paired Al_Hf and V_O at the 180° DW on (010) in o-HfO₂ (Pca2_1), tetragonal order retained and polar layers in registry across the DW, defect charge +1, sites (0, 0, 0) and (0.25, -0.25, -0.25) of the nonpolar reference cell, O site coordination 3, 1 pair/53 Å² of DW, DW propagation by intra-tetrahedral O displacement by r2SCAN on r2SCAN+rVV10 geometries (remark: not checked against measurements) → barrier to domain-wall motion in the defect-free reference, same wall area 0.282 eV